formula	space group	case	functional	remark	result
reaction of NH3 with Al(OH)2(H2O)–OAl(OH)2(H2O) (model compound for Al2O3) that cleaves the Al–O linkage in aqueous solution	-	with 3 extra explicit water molecules and 1 M etchant, route where the new group first attaches to the metal	ωB97M-V/SMD//B3LYP-D4	this method missed its lab check; includes the metal's uptake of water; the metal may hold too few waters; forms with a further bridge, which can be much lower, were left out	electronic energy ΔE of the prereaction complex referenced to the free reactants -111.0 kJ mol⁻¹; electronic energy of the first saddle point (Al–N bond formation) measured from the separated reactants -63.8 kJ mol⁻¹; ΔE_el of the intermediate vs. separated reactants (scissile bond intact, new non-aqua ligand on the metal) -104.3 kJ mol⁻¹; electronic energy of the second saddle point (Al-O breaking) relative to the separated-reactant asymptote -63.7 kJ mol⁻¹; electronic energy change from the isolated reactants to the product complex -79.3 kJ mol⁻¹
Si vacancy close to the SiO2/strained Si0.75Ge0.25(001) interface (in-plane lattice constant of Si)	-	2.0 Å into the Si0.75Ge0.25 from interface 2, site bonded to 4 Si	HSE06	one site in one model; the defect moves or rebonds away from this site; includes a wider rearrangement of the stack; not converged with the cell's size; this method missed its lab check	disproportionation energy U_eff for 2 D^q → D^(q+1) + D^(q−1), q = -1 -0.14 eV
the gas-phase dissociative electron attachment e⁻ + CF2BrI → CF2Br⁻ + I	-	-	B2GP-PLYP-D3(BJ)//ωB97X-D3(BJ)	not checked against measurements	thermochemical threshold at 0 K -0.19 eV
α-Al2O3	R-3c, #167	rhodium substitutional on aluminum (Rh_Al), spin-polarized, total moment 0 μB at charge state 0 and 1 μB at charge state -1	HISS + one-dimensional multiphonon theory with HSE06 coupling	the carrier changes its orbital on the way; from an extrapolated curve; such values missed their lab check badly, and real capture can be far faster	direct non-radiative multiphonon capture cross-section for electrons at 300 K, defect initially in charge state 0 3.2e-19 cm²
zinc-blende GeSi	-	chromium substitutional on germanium (Cr_Ge), 1×10²⁰ neutral defects per cm³, each with 2 unpaired electrons, host modeled as ordered	r2SCAN + T-matrix and Boltzmann transport	this method missed its lab check; leaves out scattering by the defect's spin or reorientation; the real, disordered material conducts heat much less well	mean phonon-defect scattering rate at 0.5 THz (force-constant perturbation only) 0.028 ns⁻¹; mean phonon-defect scattering rate at 1 THz (force-constant perturbation only) 0.47 ns⁻¹; mean phonon-defect scattering rate at 1.5 THz (force-constant perturbation only) 2.8 ns⁻¹; mean phonon-defect scattering rate at 2 THz (force-constant perturbation only) 14 ns⁻¹; mean phonon-defect scattering rate at 3 THz (force-constant perturbation only) 96 ns⁻¹; mean phonon-defect scattering rate at 4 THz (force-constant perturbation only) 60 ns⁻¹
amorphous In-Ga-Zn oxide (In:Ga:Zn = 1:1:4)	-	In atom (bonded to 5 O; 3.71 Å from the defect) at interstitial H (charge +1; as a hydroxyl; nearest metals Ga at 2.5 Å, Zn at 2.5 Å, Zn at 2.6 Å, Zn at 2.7 Å and In at 2.8 Å)	r2SCAN	such values missed their lab check, which had only other elements; a learned potential made the glass	C_Q(¹¹⁵In) 154 MHz; EFG asymmetry parameter η 0.33
InGaZnO4 (amorphous, low density, 4.75 g/cm³)	-	O atom (neighbours Ga at 1.81 Å (which has 4 O), In at 2.04 Å (4 O), Zn at 2.40 Å (5 O); 3.43 Å from the defect) at an O vacancy (charge 0; the missing O was bonded to 1 In and 2 Zn; nearest metals In at 2.0 Å, Zn at 2.2 Å, Zn at 2.6 Å, Ga at 3.1 Å and Ga at 3.3 Å)	HSE06 on r2SCAN geometries	such values missed their lab check; a learned potential made the glass; includes a lasting rearrangement of the glass	oxygen-17 quadrupolar coupling C_Q 4.98 MHz; EFG asymmetry parameter η 0.89
AlRu	Pm-3m, #221	anti-site disordering, long-range order parameter S = 0.91, with 1 fully ordered and 0 fully disordered	PBEsol	-	calculated density 7.99 g/cm3; volume change relative to the perfect crystal with the same number of lattice sites (uncertainty at least 0.5 percentage points) 0.8 %
HfO2/SiO2 on Si(001) (model 2)	-	O atom (bonded to 2 Si at 1.64 to 1.65 Å with an angle of 152°; 1.6 Å from the defect's centre; 0.1 Å into the Si from the Si/SiO2 interface at the channel's lower face) at a Si dangling bond (backed by two Si and one O) (charge 0; spin moment 1 μB; 0.6 Å into the Si from the Si/SiO2 interface at the channel's lower face) in a stack	PBEsol ΔSCF on HSE06 geometries	atoms' shifts narrowly missed their lab check; one small model of the interface; the mean of any spin-split line	O 1s core-level shift (CLS) referenced to the same atom in the defect-free cell -0.09 eV
gas-phase dissociative electron attachment e⁻ + WCl5(NEtMe) → WCl5 + NEtMe⁻	-	-	PBE0-D3(BJ)//ωB97X-D3(BJ)	not checked against measurements	thermochemical threshold at 0 K 1.60 eV
reaction Ru(acac)2(CO)2(g) → Ru(s) + 3 C2H2(g) + 6 CO(g) + 4 H2(g)	-	acac: acetylacetonate	CCSD(T) with measured sublimation enthalpies	-	heat of reaction at 298 K (ΔH) 11.45 eV
polar Pca2₁ orthorhombic Hf0.5Zr0.5O2	-	-3% biaxially strained (111) film, disorder represented by a single Hf16Zr16O64 SQS, concerted polarization flip along the tetragonal pathway	r2SCAN+rVV10	not checked against measurements; the tetragonal structure is distorted	activation barrier for ferroelectric switching 40.1 meV per formula unit; P_sp (half the switching charge along c) 60.0 μC cm⁻²; projection of the spontaneous electric polarisation onto the film normal 36.2 μC cm⁻²